Calculated properties

Calculations on the (100) face of tetragonal Ag2NiSn (space group No. 129) (slab thickness = 8.4 Å) with DFT (PBEsol) (remark: doubtful) yield a density of states within about 0.2 eV of the Fermi energy of 0.392 states/eV per atom.

With DFT (PBE), we obtain for a (100) thin film of CoFeNi (~12 Å thick ({0001} of the parent hexagonal lattice), outermost Co replaced by Pt) a density of states within about 0.2 eV of the Fermi energy of 1.056 states/eV per atom, a spin polarisation of the electronic states near the Fermi level of -18.61 % and a maximum spin magnetic moment on a single atom of 2.367 μB.

With rev-vdW-DF2, we obtain for the (010) face of orthorhombic GeIrNiSi (space group No. 26) (slab thickness = 5.9 Å) (remark: doubtful) a density of states within about 0.2 eV of the Fermi energy of 0.559 states/eV per atom.

With PBE+D3(BJ), we obtain for an isolated sheet of monoclinic MoReS3Se (space group No. 6) (1 monolayer) a density of states within about 0.2 eV of the Fermi energy of 0.480 states/eV per atom.

Calculations on Pd2Au (space group Cmcm) with revPBE yield a density of states within about 0.2 eV of the Fermi energy of 1.182 states/eV per atom.

Calculations on the (010) face of monoclinic AgAuNb2Sc2 (space group No. 8) (slab thickness = 7.6 Å) with DFT (PBE) yield a density of states within about 0.2 eV of the Fermi energy of 0.944 states/eV per atom.

With DFT (r2SCAN), we obtain for hcp Au (space group No. 194) (remark: doubtful) a density of states within about 0.2 eV of the Fermi energy of 0.290 states/eV per atom.

With DFT (PBEsol), we obtain for the (10-11) face of hcp Rh (space group No. 194) (slab thickness = 10.3 Å) a density of states within about 0.2 eV of the Fermi energy of 1.705 states/eV per atom.

Calculations on delta′-LiAl3 (space group Pm-3m) with PBE+D3(BJ) yield a density of states within about 0.2 eV of the Fermi energy of 0.316 states/eV per atom and an avg. Fermi velocity v_F of 11.97 10⁵ m/s.

With DFT (r2SCAN), we obtain for cubic CuLiPd2 (space group No. 225) (remark: doubtful) a density of states within about 0.2 eV of the Fermi energy of 0.372 states/eV per atom and an avg. Fermi velocity v_F of 3.207 10⁵ m/s.

With PW91, we obtain for the (110) surface of TaNbC2 (space group P4/mmm) (4.4 Å film) (remark: doubtful) a density of states within about 0.2 eV of the Fermi energy of 0.380 states/eV per atom.

Calculations on the (001) face of tetragonal AuZr2 (space group No. 139) (slab thickness = 5.7 Å) with LDA (VWN) yield a density of states within about 0.2 eV of the Fermi energy of 1.786 states/eV per atom.

Calculations on the (101) face of tetragonal SiTa2 (space group No. 140) (slab thickness = 3.9 Å) with DFT (PBE) yield a density of states within about 0.2 eV of the Fermi energy of 0.838 states/eV per atom.

With DFT (PBEsol), we obtain for the (110) face of D03-ordered AlFe3 (slab thickness = 8.0 Å) a density of states within about 0.2 eV of the Fermi energy of 0.909 states/eV per atom, a spin polarisation of the electronic states near the Fermi level of -43.44 % and a maximum spin magnetic moment on a single atom of 2.399 μB.

Calculations on a (001) thin film of CuO4Sr2 (thickness t ≈ 12 Å (ordered-cell indices), Pb substitution at the outermost Sr sites) with DFT (LDA) (remark: doubtful) yield a density of states within about 0.2 eV of the Fermi energy of 0.330 states/eV per atom.

Calculations on a (11-20) thin film of C2HfNb (parent-cubic {110} orientation, with a thickness of about 8 Å) with DFT (PBE) yield a density of states within about 0.2 eV of the Fermi energy of 0.285 states/eV per atom.